Computed values

formula & case & method & remark & ΔE$_{IS}$ vs. DB⁰ + H$_2$S(g) [eV] & E$_{FS}$ − E(DB⁰) − E(H$_2$S, gas) [eV] \\
\hline
near-interface Ga dangling bond backed by three N, SiO$_2$ on the polar faces of GaN & 0.7 Å into the GaN from interface 1, the Ga face, (0001), of GaN against SiO2, total charge 0, reaction: among the atoms of Ga• + H2S, a step that breaks Ga-O, Ga-O and S-H and forms Ga-H and Ga-S & HISS & one path at one site in one model; not checked against measurements & 0.86 & -0.45 \\
Ge•(Si₂Ge) dangling bond near the relaxed Si$_{0.5}$Ge$_{0.5}$(001)/SiO$_2$ boundary & 0.9 Å into the Si0.5Ge0.5 from interface 1, total charge 0, reaction: Ge• + H2S → Ge-SH + H & RPBE & one path at one site in one model; the released atom ends up bonded, not free; not checked against measurements & 1.14 & 1.46 \\